DFT results

1. MgIr3B2 [P6/mmm, No. 191]: DFT (r2SCAN) interband part of Im ε(ω) at a photon energy of 3 eV 14, interband part of Im ε(ω) at a photon energy of 5 eV 11
2. AgNbS3 [Cmcm]: DFT (r2SCAN) interband part of Im ε(ω) at a photon energy of 0.5 eV 2.3, interband part of Im ε(ω) at a photon energy of 0.75 eV 3.5, interband part of Im ε(ω) at a photon energy of 1 eV 3.2, interband part of Im ε(ω) at a photon energy of 1.25 eV 3.2, interband part of Im ε(ω) at a photon energy of 1.5 eV 3.9, interband part of Im ε(ω) at a photon energy of 2 eV 7.2
3. Nb3Co4B7 [Cmcm, No. 63]: DFT (r2SCAN) interband part of Im ε(ω) at a photon energy of 0.5 eV 80, interband part of Im ε(ω) at a photon energy of 0.75 eV 52, interband part of Im ε(ω) at a photon energy of 1 eV 43, interband part of Im ε(ω) at a photon energy of 1.25 eV 34, interband part of Im ε(ω) at a photon energy of 1.5 eV 31, interband part of Im ε(ω) at a photon energy of 2 eV 23
4. D019 Mn3Ge: DFT (r2SCAN) interband part of Im ε(ω) at a photon energy of 0.5 eV 57, interband part of Im ε(ω) at a photon energy of 0.75 eV 45, interband part of Im ε(ω) at a photon energy of 1 eV 38, interband part of Im ε(ω) at a photon energy of 1.25 eV 28, interband part of Im ε(ω) at a photon energy of 1.5 eV 25, interband part of Im ε(ω) at a photon energy of 2 eV 18
5. MgHfRh2 [P4/mmm, No. 123]: DFT (r2SCAN) interband part of Im ε(ω) at a photon energy of 0.5 eV 25, interband part of Im ε(ω) at a photon energy of 0.75 eV 59, interband part of Im ε(ω) at a photon energy of 1 eV 61, interband part of Im ε(ω) at a photon energy of 1.25 eV 38, interband part of Im ε(ω) at a photon energy of 1.5 eV 28, interband part of Im ε(ω) at a photon energy of 2 eV 19
6. LaNiGa6 [P4/mmm, No. 123]: DFT (r2SCAN) interband part of Im ε(ω) at a photon energy of 0.5 eV 72, interband part of Im ε(ω) at a photon energy of 0.75 eV 47, interband part of Im ε(ω) at a photon energy of 1 eV 30, interband part of Im ε(ω) at a photon energy of 1.25 eV 27, interband part of Im ε(ω) at a photon energy of 1.5 eV 25, interband part of Im ε(ω) at a photon energy of 2 eV 25
7. TaRh3Zn2 [P4/mmm, No. 123]: DFT (r2SCAN) interband part of Im ε(ω) at a photon energy of 3 eV 16, interband part of Im ε(ω) at a photon energy of 5 eV 12
8. Cu7Ag3 [P4/mmm, No. 123]: DFT (r2SCAN) interband part of Im ε(ω) at a photon energy of 3 eV 4.9, interband part of Im ε(ω) at a photon energy of 5 eV 5.0
9. Ba3Pd3Al [Cmcm, No. 63]: DFT (r2SCAN) interband part of Im ε(ω) at a photon energy of 0.5 eV 81, interband part of Im ε(ω) at a photon energy of 0.75 eV 42, interband part of Im ε(ω) at a photon energy of 1 eV 31, interband part of Im ε(ω) at a photon energy of 1.25 eV 20, interband part of Im ε(ω) at a photon energy of 1.5 eV 16, interband part of Im ε(ω) at a photon energy of 2 eV 10
10. BaSrMgTaO6 [F-43m]: DFT (r2SCAN) interband part of Im ε(ω) at a photon energy of 0.5 eV 7.3, interband part of Im ε(ω) at a photon energy of 0.75 eV 3.4, interband part of Im ε(ω) at a photon energy of 1 eV 0.92, interband part of Im ε(ω) at a photon energy of 1.25 eV 0.59, interband part of Im ε(ω) at a photon energy of 1.5 eV 0.37, interband part of Im ε(ω) at a photon energy of 2 eV 0.13
11. Zr4MoZn3 [P4/mmm, No. 123]: DFT (r2SCAN) interband part of Im ε(ω) at a photon energy of 0.5 eV 58, interband part of Im ε(ω) at a photon energy of 0.75 eV 35, interband part of Im ε(ω) at a photon energy of 1 eV 34, interband part of Im ε(ω) at a photon energy of 1.25 eV 32, interband part of Im ε(ω) at a photon energy of 1.5 eV 23, interband part of Im ε(ω) at a photon energy of 2 eV 22
12. Pd8Al2Ge [C2/m, No. 12]: DFT (r2SCAN) interband part of Im ε(ω) at a photon energy of 3 eV 9.9, interband part of Im ε(ω) at a photon energy of 5 eV 5.9
13. Sc2CoCuC [P4/mmm, No. 123]: DFT (r2SCAN) interband part of Im ε(ω) at a photon energy of 3 eV 9.4, interband part of Im ε(ω) at a photon energy of 5 eV 7.9
14. NaAgCu2Se2 [P-3m1]: DFT (r2SCAN) interband part of Im ε(ω) at a photon energy of 3 eV 7.8, interband part of Im ε(ω) at a photon energy of 5 eV 10
15. Nb2CSe2 [R-3m, No. 166]: r2SCAN+rVV10 interband part of Im ε(ω) at a photon energy of 0.5 eV 32, interband part of Im ε(ω) at a photon energy of 0.75 eV 32, interband part of Im ε(ω) at a photon energy of 1 eV 26, interband part of Im ε(ω) at a photon energy of 1.25 eV 8.8, interband part of Im ε(ω) at a photon energy of 1.5 eV 10, interband part of Im ε(ω) at a photon energy of 2 eV 10
16. ordered Ba0.5Sr0.5Pd [Amm2, No. 38]: DFT (r2SCAN) interband part of Im ε(ω) at a photon energy of 3 eV 10, interband part of Im ε(ω) at a photon energy of 5 eV 4.1